r2SCAN predicts that interstitial Al at the Σ5 (310)[001] symmetric tilt grain boundary in rock-salt TiN (most energetically favourable site, 1 impurity atom per 0.57 nm²) has a nearest N neighbor distance of the Al solute of 1.76 Å and an atomic volume of the Al solute (Voronoi) of 10.0 Å^3.